Calculated properties

Vacancy-mediated Ir diffusion in Al2Au in Fm-3m (substitutional on the Al site, paired with V_Al) was studied in DFT-r2SCAN, where its QTAIM (Bader) net atomic charge of Ir at the saddle point equals -1.54 e, its magnetic moment of Ir at the transition state equals 0 μ_B, its V_rel (saddle point) equals -9.9 Å^3, its nearest iridium-aluminum distance at the transition state equals 2.56 Å and its nearest iridium-gold distance at the transition state equals 2.68 Å.
Within rev-vdW-DF2, the reaction Ru(dmpd)2* + O* → Ru(CH3C(CH)CHC(CH2)CH3)(dmpd)* + OH* on Ru(10-15) precovered with 5.9 O per nm² (1.69 nm² cell, dmpd: 2,4-dimethylpentadienyl) (remark: the layer rearranges into a higher form than its reference, and a lower one may exist; the search may have missed a lower arrangement of the layer) is found to have a transition-state C–H bond length for the bond being broken of 1.39 Å, a dTS(H-O), forming bond of 1.30 Å, a ν‡ (magnitude of the imaginary frequency, fixed slab) of 1377 cm⁻¹, a net charge on the adsorbate at the saddle point (Bader partitioning) of -0.99 e and a zero-point vibrational energy correction to the forward reaction barrier of -0.14 eV.
Within HISS, interstitial C near the interface of amorphous Al2O3 on amorphous InGaZn4O7 (2.0 Å into the amorphous Al2O3 from interface 2, bonded to 1 Al + 2 O at charge +2, bonded to 2 Al + 1 O at charge 0) (remark: one site in one model; includes a wider rearrangement of the stack; not converged with the cell's size; the same calculation in HSE06 missed its lab check) is found to have an effective correlation energy U_eff at charge state +1 of -1.63 eV.
Ba_In in bixbyite In2O3 in Ia-3 (S6 site of the In sublattice, net charge -1, 1x10^20 defects per cm^3, ignoring scattering by free electrons and holes) was studied in r²SCAN + T-matrix and Boltzmann transport (remark: this method missed its lab check on dopants that give free carriers; the defect's scattering is probably a little low), where its lattice thermal conductivity at 300 K with defect scattering from force-constant changes only equals 10.5 W m-1 K-1.
Within DFT-HSE06, the (Se_Si–Pt_Si) defect complex in diamond cubic Si in Fd-3m (charge 0, spin 1, about C3v symmetry, nucleus: Pt with 3 Si at 2.31 to 2.32 Å and 1 Se at 2.50 Å, part of the defect and with the most spin) (remark: transition-metal guests' couplings missed their lab check; the ground state is unsure; sensitive to the k-mesh; much of the isotropic part may be the PAW potential's error; rough, as it's sensitive to the k-mesh; the orbital term is left out, and may be large) is found to have an isotropic ¹⁹⁵Pt hyperfine coupling constant A_iso of -328 MHz.
zinc blende GaN with Sr on 12.5% of the cation sites and Zr on 12.5% of the cation sites (stress-free, one quasi-random Ga36Sr6Zr6N48 cell) was studied in r²SCAN+rVV10 (remark: not checked against measurements), where its lattice parameter a equals 4.676 Å.
Within DFT-r2SCAN, interstitial Mn in alpha-AlF3 in R-3c (remark: a lower state may be missing; the guest may have taken a host atom's site) is found to have a number of unpaired electrons in the +4 charge state of 3, a number of unpaired electrons in the +3 charge state of 4, a number of unpaired electrons in the -1 charge state of 4, a μ_Mn in the PAW sphere at defect charge state q = +4 of 2.82 μ_B, a μ_Mn in the PAW sphere at defect charge state q = +3 of 3.73 μ_B and a μ_Mn in the PAW sphere at defect charge state q = -1 of 3.76 μ_B.
interstitial O near the interfaces of the Hf0.5Zr0.5O2/SiO2 stack on Si(001) (0.3 Å into the amorphous Hf0.5Zr0.5O2 from interface 2, the first interface of SiO2 with Hf0.5Zr0.5O2, bonded to 1 Hf + 1 O + 1 Zr at charge 0, bonded to 1 Si + 1 Zr at charge -2) was studied in DFT-HSE06 (remark: one site in one model; shallow levels aren't counted; the defect moves or rebonds away from this site), where its equilibrium charge state for any Fermi level position in the Si gap equals -2 e.
Within r²SCAN+rVV10, tetragonal P42/nmc Hf0.5Zr0.5O2 with Ca and Ta substituting 3.12% and 6.25% of the cations, respectively (zero stress, one Zr15Hf14Ta2CaO64 special quasirandom structure (SQS)) (remark: the tetragonal cell is distorted, and is tetragonal only on average) is found to have an effective CN of Ca of 7.9, a d_mean(Ca), bond length of 2.361 Å, an effective CN of O of 3.3 and a d_mean(O), bond length of 2.138 Å.
An O atom (neighbours Ga at 1.83 Å (which has 4 O), In at 2.12 Å (5 O), In at 2.26 Å (6 O)) in In-Ga-O in the amorphous phase (In:Ga at. ratio 1:2) (quenched structure 5, no defects, broadening of 1 eV, energy axis shifted so the ZnO peak matches experiment) was studied in LAK with a full core hole on r²SCAN geometries (remark: such values missed their lab check; a learned potential made the glass), where its O K-edge onset energy (σ = 0.25 Mb) equals 532.02 eV, its center of gravity of the O K-edge absorption from 528 to 548 eV equals 537.96 eV and its X-ray energy at which the O K-edge absorption has its only peak equals 533.8 eV.
N_O in wurtzite ZnO (uncharged, spin moment 1 μB per defect, 1e20 defects per cm³) was studied in PBEsol (partly with r²SCAN force constants) + T-matrix and Boltzmann transport (remark: the same calculation in r2SCAN missed its lab check; leaves out scattering by the defect's spin or reorientation; the change in the bonds probably reaches beyond the atoms calculated; the longest shear waves are probably too slow; sensitive to a small gap between the defect's levels), where its avg. phonon-defect scattering rate (ΔM only, f = 0.5 THz) equals 1.1e-05 ns⁻¹ and its avg. phonon-defect scattering rate (ΔM only, f = 1 THz) equals 0.00016 ns⁻¹.
thermal ALD of RuAl on Al/Ru-terminated RuAl(110) from RuF5, then Al(CH3CH(CH2)CH3)3 (doses: 10 Pa for 2 s then 100 Pa for 10 s, with 5 s purges) was studied in a mean-field microkinetic model on r²SCAN+rVV10//rev-vdW-DF2 (worse than guessing on published processes) (remark: this model missed its lab check; the slab's lower magnetic state isn't used; no growth of RuAl, with solid AlF3 favoured; that may be false, as this functional puts deposition too far uphill), where its net Al loading per cycle at T = 100 °C equals 0.00 atoms/nm², its net Ru loading per cycle at T = 100 °C equals 0.00 atoms/nm², its net Al loading per cycle at T = 300 °C equals 0.00 atoms/nm², its net Ru loading per cycle at T = 300 °C equals 0.00 atoms/nm², its net Al loading per cycle at T = 400 °C equals -0.028 atoms/nm² and its net Ru loading per cycle at T = 400 °C equals 0.00 atoms/nm².
the gas-phase ligand-exchange reaction RuF5 + GeH4 → RuHF4 + GeH3F was studied in PBE0-D3(BJ)//ωB97X-D3(BJ) (remark: not checked against measurements), where its molar reaction enthalpy ΔrH at T = 298 K equals -135.4 kJ/mol.
Within DFT-HSE06, Si on Ga's site with added H near the interface of pseudomorphic Al0.25Ga0.75N on GaN(0001) (4.2 Å into the Al0.25Ga0.75N from interface 1, the Ga face, (0001), of GaN against Al0.25Ga0.75N) (remark: one site in one model; the passivant doesn't stay bonded at the defect; its depth differs with its charge) is found to have a total spin magnetization in charge state +2 of 0.00 μ_B.
Within DFT-HSE06, the (V_S–C_S) defect complex in 2H-MoS2 in P63/mmc (2H polytype, experimental lattice parameters, -1 charge state, Cs with near-C3v symmetry) is found to have an average C–Mo bond length over 3 bonds to the defect C of 1.958 Å.
A C atom (bonded to 3 H and Al, and to Hf of the surface) of intact adsorbed AlHMe2 on OH-terminated m-HfO2(-111) (terminal OH: 2.3 nm⁻², bridging OH: 2.3 nm⁻²) (surface coverage 0.76 nm⁻²) was studied in PBEsol ΔSCF on r²SCAN+rVV10 geometries (remark: not checked against measurements; a bond of the surface opens), where its core-level C 1s binding-energy shift (relative to C bonded to 3 H and Al in gaseous AlHMe2) equals -1.43 eV.